1. B20 MnSi (P213), (001) surface, 4.5 Å film: PBEsol work function Φ 4.46 eV
2. TaMoSe4 (Cm), sheet, 1 layer: LDA work function Φ 5.66 eV
3. Zr<sub>2</sub>TiN<sub>3</sub>(110) surface (I4/mmm), 4.5 Å thick film: PBE work function Φ 2.48 eV
4. B20 NiSi(001) surface, 6.7 Å thick film: r²SCAN work function Φ 4.68 eV [lab value: NiSi (Pnma): work function 4.7 eV]
5. Ru, (0001) thin film, thickness ≈ 13 Å, Fe substituted for the outermost Ru: LDA work function Φ 4.89 eV
6. rock-salt TiN (Fm-3m), (110) surface, 8.9 Å film: PBE work function Φ 3.04 eV [lab value: TiN (Fm-3m): work function 3.74 eV (approximate value)]
7. ordered In<sub>0.5</sub>Ga<sub>0.5</sub>Te(11-20) surface (R-3m), 8.4 Å thick film: SCAN work function Φ 4.72 eV
8. AgAl<sub>3</sub>(001) surface (P2/c), 12.1 Å thick film: LDA work function Φ 4.28 eV